First-principles data

crystal	space group	theory	mean electron mass [m_e]
La₅FeRe₃O₁₆	P1̄	r²SCAN+U	7.70